Calculated properties

r2SCAN meta-GGA gives IrZn3 (space group P63/mmc) an energy of formation of -0.2 eV per atom. r2SCAN meta-GGA gives fluorite protactinium dioxide an energy of formation of -3.8 eV per atom.